DFT results

We ran r2SCAN meta-GGA on the (101) surface of Ba2CaCu2HgO6 (P4/mmm) (ending in CuO over Ba, from the bulk band edges) and found that its electron affinity (EA) is 3.05 eV.

We ran HSE06 hybrid DFT on the (010) surface of Cu2ZnSnS4 (Pmn21) (ending in 2 S over 2 Cu, from the bulk band edges) and found that its electron affinity (EA) is 4.46 eV.

When a (120)-oriented surface of Wadsley–Roth Nb9O21(PO4) (I-4) (O termination above O, O, O and O, from the bulk band edges) is calculated with r2SCAN meta-GGA, the electron affinity (EA) is 5.84 eV.

We ran r2SCAN+rVV10 on a Sr2Bi2Se5(0001) slab (P-3m1) (Se termination above Bi, from the bulk band edges) and found that its electron affinity (EA) is 4.99 eV.